ωB97M-V/SMD//B3LYP-D4 gives the aqueous oxidation of the Si-H bond of Si-H at a corner of a ten-atom cage cut from silicon and capped with H, as on a (111) face (a cluster model of silicon) by HO2⁻ (3 extra explicit H2O, [etchant] = 1 M, multistep oxidation pathway) (remark: this method missed its lab check; probably too high, as this functional overestimates saddles with a long O-O bond) an electronic energy of the second transition state relative to the separated reactants (H-O forms, Si-H breaks and O-O breaks) of 37.0 kJ/mol. PBE0-D3(BJ)//ωB97X-D3(BJ) gives the gas-phase dissociative ionization e⁻ + SnH2(tBu) → SnH2 + tBu⁺ + 2 e⁻ (remark: not checked against measurements) a thermodynamic threshold energy at 0 K of 8.04 eV. scalar-relativistic r2SCAN predicts that the Kr + Ag system (two neutral atoms in free space) (lowest unrestricted SCF solution located) has a ⟨S²⟩ value at R = 1.3 Å of 0.75, a ⟨S²⟩ value at R = 1.4 Å of 0.75, a ⟨S²⟩ value at R = 1.5 Å of 0.75, a ⟨S²⟩ value at R = 1.6 Å of 0.75, a ⟨S²⟩ value at R = 1.8 Å of 0.75 and a ⟨S²⟩ value at R = 2 Å of 0.75. RPBE//rev-vdW-DF2 gives the BC(a) → B(a) + C(a) bond-breaking step on the Rh(211) slab a transition-state energy relative to the adsorbed reactant of 0.46 eV. rev-vdW-DF2 predicts that the elementary step CH3N(CH3)CHC* → N(CH3)2* + CHC* on NiAl(110) with mixed Al/Ni termination has a C-N separation at the saddle point for the dissociating bond of 2.55 Å, a ν_imag of the transition state (magnitude, slab frozen) of 93 cm-1, a net atomic Bader charges summed over the adsorbate in the transition state of -1.70 e and a ZPVE correction to the forward barrier height of -0.14 eV. RPBE//r2SCAN+rVV10 predicts that the etch step PF3(g) → F (on 2 Mg) + PF2 (on 2 Mg and 1 O) (PF3 breaking its P-F bond) on bare MgO(100) (1.41 nm² cell) (remark: not checked against measurements; the path starts from an adduct; the saddle covers only a later part of the step; the saddle may be that of another motion) has an activation energy relative to the start of the reaction path of 0.78 eV and a ΔE‡ measured from the separated reactants of 0.40 eV. harmonic transition-state theory on r2SCAN+rVV10//rev-vdW-DF2 gives the reaction SiCl3CH3* → SiCl2CH3* + Cl* on Ru/Si-terminated CsCl-type RuSi(110) (remark: the same calculation in rev-vdW-DF2 missed its lab check on barriers; DFT didn't follow the whole path) a log10 of the rate constant of the forward reaction in s⁻¹ at 200 °C of 3.9, a log10 of the rate constant of the forward reaction in s⁻¹ at 300 °C of 5.3, a log10 of the rate constant of the forward reaction in s⁻¹ at 400 °C of 6.3, a log10 of the reverse rate constant in s⁻¹ at 300 °C, per site at unit coverages of -1.2 and a log10 of the reaction probability per gas-surface collision at 300 °C of -5.9. harmonic transition-state theory on rev-vdW-DF2 gives scission of surface-bound CHCCHCHCCHO into surface-bound CHCCHCHC and HCO on W(110) (remark: this method missed its lab check on barriers) a log10 of the rate constant of the forward reaction in s⁻¹ at 200 °C of 5.0, a log10 of the rate constant of the forward reaction in s⁻¹ at 300 °C of 6.4, a log10 of the rate constant of the forward reaction in s⁻¹ at 400 °C of 7.4 and a log10 of the reverse rate constant in s⁻¹ at 300 °C, per site at unit coverages of 1.9. DD-r2SCAN predicts that the W(i) defect in 4H-SiC (space group P63mc) (total magnetization (μB): 1 for q = +1, 0 for q = 0) has a mass-weighted structural difference ΔQ = (Σ mi ΔR_i²)^½ between charge states +1 and 0 of 1.40 amu^½ Å and a largest single-atom relaxation between charge states +1 and 0 of 0.10 Å. LAK on r2SCAN geometries predicts that an In atom (neighbours O at 2.16, 2.18, 2.19, 2.21, 2.29 and 2.36 Å; nearest metal In at 3.32 Å; 5.32 Å from the defect) at an O vacancy (charge +1; the missing O was bonded to 1 In and 2 Zn; nearest metals In at 2.0 Å, Zn at 2.1 Å, Zn at 2.2 Å, In at 3.3 Å and Ga at 3.5 Å) in amorphous In-Ga-Zn oxide (In:Ga:Zn = 3:1:2) (remark: not checked against measurements; a learned potential made the glass; the isotropic part lacks core polarization; this form is never the stable one in HSE06) has an A_iso(¹¹⁵In) of 39.7 MHz, a principal hyperfine parameter Aii of ¹¹⁵In (smallest in magnitude) of 38.8 MHz, a ¹¹⁵In A-tensor principal value (middle by absolute value) of 39.1 MHz and a ¹¹⁵In A-tensor principal value (largest by absolute value) of 41.3 MHz. ωB97X-D3(BJ) gives gaseous BMeCl2⁻ (doublet, anion of: dichloro(methyl)borane) (remark: the ion is at best metastable) a zero-point vibrational energy of 1.134 eV, a lowest vibrational frequency in the harmonic approximation of 204 cm-1 and a harmonic wavenumber of the highest-frequency mode of 3102 cm-1. ωB97X-D3(BJ) gives an intermediate of the gas-phase ligand exchange BCl3 + Al(N(CH3)2)3 → BCl2N(CH3)2 + Al(N(CH3)2)2Cl (spin multiplicity 1, containing both the breaking and the forming bonds) an Al-Cl internuclear distance for the bond formed in going from reactants to products of 2.30 Å and an Al-Cl MBO (bond formed on reaction) of 0.64.